Calculated properties

r2SCAN+rVV10 predicts that the reaction O-H* + Ti(OiPr)4 → O-Ti(OiPr)3* + iPrOH (first ligand exchange) on amorphous Ta$_{2}$O$_{5}$ with an areal OH density of 4.7 groups/nm² (periodic surface cell, 1.27 nm²) (remark: not checked against measurements; one patch of a glass that a learned potential made) has a binding energy before reaction (negative if bound) of -2.32 eV, an energy change on going from the separated reactants to the separated products of -1.08 eV, a reaction energy at the most stable site found, from separated reactants to separated products of -1.66 eV, an energy of the adsorbed products relative to the separated reactants, before desorption of -2.05 eV and an E$_{des}$ (product) of 0.98 eV.
r2SCAN with half a core hole predicts that the mean spectrum of 8 random O atoms in amorphous InGaZnO$_{4}$ quenched at 3 K/ps (defect-free, melt-quenched sample 3, broadened by 1 eV, energy scale aligned to the experimental peak of ZnO) (remark: not checked against measurements; a learned potential made the glass) has a σ$_{peak}$ (O K-edge absorption, 1st of 2 peaks) of 0.99 Mb and a peak absorption cross section at the oxygen K edge (2nd peak out of 2) of 1.01 Mb.
ωB97M-V/SMD//B3LYP-D4 gives the aqueous cleavage of the Si-Si bond of SiH(OSiH3)2-SiH3 (a cluster model of silicon's native oxide) by F⁻ (with 3 extra explicit water molecules and 1 M etchant, via an associative route) (remark: this method missed its lab check; B3LYP-D4 and ωB97M-V disagree, so the saddle may be misplaced) an effective activation Gibbs energy at 25 °C (maximum rise above the lowest preceding minimum, reactants included) of 48.7 kJ/mol, a log10 k (Eyring, per bond, k in s⁻¹, 25 °C, 1 M etchant) of 4.3 and a log10 of the dilute-limit bimolecular TST rate constant per bond in M⁻¹ s⁻¹ at 25 °C of 4.3.
HSE gives W on Hf's site in HfZrO4 (Pc) (net spin 3 μB at charge -1 and 2 μB at charge -2) (remark: one charge is never the lowest (negative U); such energies were too low in their lab check) a vertical defect-to-conduction-band transition energy, initial charge -2 of 1.78 eV.
transition-state theory on ωB97M(2)//PBE0-D3(BJ) predicts that the gas-phase reaction Sn(dmamp)2 + NH3 → Sn(NH2)(dmamp) + Hdmamp (dmamp: 1-dimethylamino-2-methyl-2-propoxo) (remark: not checked against measurements; the saddle lies below the separated products; the barrier from the reactants' complex may be much higher) has a log10 of the pseudo-first-order rate coefficient (s⁻¹) at 200 °C under 100 Pa of the co-reactant of -5.0, a log10 of the pseudo-first-order rate coefficient (s⁻¹) at 300 °C under 100 Pa of the co-reactant of -3.7 and a log10 of the pseudo-first-order rate coefficient (s⁻¹) at 400 °C under 100 Pa of the co-reactant of -2.8.
HSE predicts that an adatom of Na on free-standing monolayer InSe (remark: depends on the cell's size; not checked against measurements) has an uncharged-defect formation energy (μ_Na from bulk bcc Na) of -0.27 eV.
r²SCAN predicts that polar orthorhombic (Pca21) ZrO2 with Er on 18.8% of the cation sites and compensating vacancies on 4.69% of the O sites (stress-free, one quasi-random Zr26Er6O61 cell, single domain, axis 1 the long one and 3 along the polarization as counted from fluorite) (remark: not checked against measurements; the polar phase is strongly distorted; a more distorted form of the stress-free polar phase is lower) has a piezoelectric tensor component e$_{33}$ of 0.09 C m⁻², a piezoelectric tensor component e$_{31}$ of 0.71 C m⁻², a piezoelectric tensor component e$_{32}$ of -0.26 C m⁻², a piezoelectric tensor component e$_{15}$ of 0.23 C m⁻² and a piezoelectric tensor component e$_{24}$ of 0.83 C m⁻².
DFT-LDA predicts that a rutile TiO$_{2}$/GeO$_{2}$ (101) superlattice (alternating 1 and 1 cation planes, zero stress) (remark: not checked against measurements) has an E$_{form}$ from 0.5 rutile-type TiO$_{2}$ + 0.5 rutile-type GeO$_{2}$ of 122.3 meV per formula unit.
CCSD(T)//ωB97X-D3(BJ) gives VO$_{2}$ → VO + O (gas phase) (remark: not checked against measurements; some of this molecule's thresholds have a large triples correction) a bond dissociation energy D_0 of 5.73 eV.
PBE0-D3(BJ) gives the gas-phase reaction Al(N(CH3)2)2Br → Al(N(CH3)2)(CH3N)Br + CH3 (remark: not checked against measurements) a ΔH_298K of reaction of 353.8 kJ/mol and an entropy change on reaction at a temperature of 298 K and a pressure of 1 bar of 192 J/(mol K).
PBE0-D3(BJ)//ωB97X-D3(BJ) gives the gas-phase dissociative ionization e⁻ + SiH2 → SiH⁺ + H + 2 e⁻ (remark: not checked against measurements) a 0 K thermochemical threshold energy of 11.16 eV.
r2SCAN+rVV10 predicts that the reaction Si-O + HF → Si-F + H-O of one molecule with one Si-O bond in amorphous SiO2 of ordinary density, built by bond switching (at one 1.62 Å bond picked for a low transition state, with the attacked Si bonded to 4 O, and the leaving O to 2 Si at an angle of 122° to the bond) (remark: not checked against measurements; the glass is a bond-switching model) has an energy of the unreacted molecule adjacent to the bond vs. the isolated molecule and guest-free glass of -0.52 eV.